First-principles data

BaCaO6Ti2 (Amm2, #38)
functional: mBJ
calculated band-gap energy: 3.04 eV

MgRh2Ta (Fm-3m, #225)
functional: PET-OMat-S (machine-learned potential)
volume: 15.6 A^3/atom

ordered NbGa0.75Al0.25 (Pmm2, #25)
functional: r2SCAN+SOC
volume: 16.5 A^3/atom

O8Sr6Ta (Fm-3m, #225)
functional: HSE
DOS within ~0.4 eV of E_F: 0.217 states/eV per atom

Pd8AuGe2 (C2/m)
functional: SOGGA
DOS within ~0.4 eV of E_F: 0.500 states/eV per atom

dibarium trisilicate (P21, #4), (001) in-plane biaxial strain of +0.75%
functional: PBEsol+D3(BJ)
remark: doubtful
hole effective mass (harmonic mean over directions): 4.342 mₑ

potassium bifluoride (C2/m, #12), keeping the TlHF2 lattice
functional: r²SCAN
calculated smallest direct gap: 7.163 eV

Al2C2NbZr3 (P3m1, #156), +2% (0001) biaxial strain, out-of-plane dimension fixed
functional: GGA-PBEsol
DOS within ~0.2 eV of E_F: 0.381 states/eV per atom
strain energy: 13.02 meV per atom
mean biaxial stress (tension positive): 6.192 GPa

AlBaGeH (P3m1, #156), ε_[0001] = +1%, uniaxial
functional: GGA-PBEsol
frequency of the lowest Γ-point optical mode (negative values denote imaginary frequencies): 108.0 cm-1

IIn2LiS3 (Cm, #8)
functional: HSE
remark: doubtful
hole effective mass (harmonic mean over directions): 0.960 mₑ

AgCu6Ni (Pmm2, #25), +2% (010) biaxial strain, out-of-plane dimension fixed
functional: GGA-PBEsol
DOS within ~0.2 eV of E_F: 0.412 states/eV per atom
strain energy: 10.88 meV per atom
mean biaxial stress (tension positive): 6.878 GPa

NiTa2W3 (C2, #5), external pressure of 8 GPa
functional: WC
DOS within ~0.2 eV of E_F: 0.882 states/eV per atom

C12H24N2S2 (P-1, #2)
functional: GW (G₀W₀@HSE06)
calculated smallest direct gap: 5.043 eV

GdOH (R-3m)
functional: mTASK
maximum local spin moment: 6.773 μ_B

C4ScZr (P6/mmm, #191)
functional: GGA-PBEsol
volume: 8.6 A^3/atom

Li2MgSnS4 (I-4)
functional: rSCAN
electron effective mass m*: 0.44 mₑ